Simulation summary

elementary step CHCHCC(O)CH2CH2CC* + * → CCHCC(O)CH2CH2CC* + H* on Ir(100) / RPBE//rev-vdW-DF2 (remark: not checked against measurements) / reaction energy (each species adsorbed separately): 0.27 eV